Calculated properties

bare Ru(0001) vs. a-SiO2 (4.1 OH/nm²), initial uptake of bis(ethylcyclopentadienyl)ruthenium after the inhibitor acetic acid (100 Pa; a full layer wherever it stays), p_precursor = 10 Pa by transition-state theory on optB88-vdW//r2SCAN+rVV10 (no better than guessing on published processes) (remark: r2SCAN+rVV10 missed its lab check on sticking probabilities; first steps on ideal surfaces, not a film's selectivity; one patch of a glass that a learned potential made; the slab has a lower form; this approach missed its lab check on selectivity; uptake on Ru(0001) is rough) -> log10 of the ratio of the uptake rate on Ru(0001) to that on SiO2 at 150 °C -13.7